With ωB97X-D3(BJ), we obtain for gaseous ScCl2(OMe)⁻ (doublet, anion of: dichloro(methoxo)scandium) a Hirshfeld charge on the Sc atom of 0.22 e, a Hirshfeld charge on each Cl atom of -0.42 e, a Hirshfeld charge on the methoxo ligand of -0.39 e, a Hirshfeld spin population on the Sc atom of 0.94, a Hirshfeld spin population on each Cl atom of 0.02 and a Hirshfeld spin population on the methoxo ligand of 0.03. With ωB97X-D3(BJ), we obtain for gaseous Sc(MeCp)⁺ (doublet, cation of: (methylcyclopentadienyl)scandium) a Hirshfeld charge on the Sc atom of 0.88 e, a Hirshfeld charge on the methylcyclopentadienyl ligand of 0.12 e, a Hirshfeld spin population on the Sc atom of 0.90 and a Hirshfeld spin population on the methylcyclopentadienyl ligand of 0.10. With ωB97X-D3(BJ), we obtain for gaseous ScMe2⁻ (singlet, anion of: dimethylscandium) a Hirshfeld charge on the Sc atom of -0.17 e and a Hirshfeld charge on each methyl ligand of -0.42 e. With ωB97X-D3(BJ), we obtain for gaseous ScBr⁺ (doublet, cation of: scandium monobromide) a Hirshfeld charge on the Sc atom of 1.11 e, a Hirshfeld charge on the Br atom of -0.11 e, a Hirshfeld spin population on the Sc atom of 1.00 and a Hirshfeld spin population on the Br atom of -0.01. With ωB97X-D3(BJ), we obtain for gaseous ScH(NHMe)2⁺ (doublet, rearranged, cation of: hydridobis(methylamido)scandium) a Hirshfeld charge on the Sc atom of 0.68 e and a Hirshfeld spin population on the Sc atom of 0.95. With ωB97X-D3(BJ), we obtain for gaseous ScOCl (name: chlorooxoscandium) a Hirshfeld charge on the Sc atom of 0.89 e, a Hirshfeld charge on the O atom of -0.55 e and a Hirshfeld charge on the Cl atom of -0.34 e. With ωB97X-D3(BJ), we obtain for gaseous ScHEt2⁻ (doublet, rearranged, anion of: diethylhydridoscandium) a Hirshfeld charge on the Sc atom of 0.06 e and a Hirshfeld spin population on the Sc atom of 0.92. Calculations on gaseous ScCp2 (name: bis(cyclopentadienyl)scandium) with ωB97X-D3(BJ) yield a Hirshfeld charge on the Sc atom of 0.34 e, a Hirshfeld charge on each cyclopentadienyl ligand of -0.17 e, a Hirshfeld spin population on the Sc atom of 0.77 and a Hirshfeld spin population on each cyclopentadienyl ligand of 0.12.